1. α-cristobalite SiO2(101) with 4.9 × 10¹⁴ NH2 groups per cm², reaction N-H* + SiMe3(NMe2) → N-SiMe3* + HNMe2 (first ligand exchange), slab model with a 1.63 nm² lateral cell: r2SCAN+rVV10 (remark: the surface is metastable, as it has a lower form) transition-state interatomic distance of the H–N bond made in the reaction 1.10 Å, transition-state interatomic distance of the Si–N bond made in the reaction 2.44 Å, TS bond length of the N–H bond that is cleaved 1.58 Å, TS bond length of the Si–N bond that is cleaved 1.89 Å, lower-bound estimate of the transition structure's imaginary frequency 169 cm⁻¹
2. bare TiN(100), reaction BuCHCH2 → C6H11* + H* (by C-H scission, with the H going to the surface's N; BuCHCH2 = 1-hexene), 1.16 nm² cell: r2SCAN+rVV10 dTS(H–N) of the bond formed in the reaction 1.23 Å, dTS(C–H) of the bond cleaved in the reaction 1.50 Å, lower bound on the imaginary frequency along the reaction coordinate at the transition state 1050 cm⁻¹
3. amorphous Si3N4 with 4.3 NH2 and 4.3 NH per nm², reaction N-H* + SiMe3(NMe2) → N-SiMe3* + HNMe2 (first ligand exchange), 1.16 nm² cell: r2SCAN+rVV10 (remark: one patch of a glass that a learned potential made) transition-state interatomic distance of the H–N bond made in the reaction 1.10 Å, transition-state interatomic distance of the Si–N bond made in the reaction 2.40 Å, TS bond length of the N–H bond that is cleaved 1.58 Å, TS bond length of the Si–N bond that is cleaved 1.89 Å, lower-bound estimate of the transition structure's imaginary frequency 190 cm⁻¹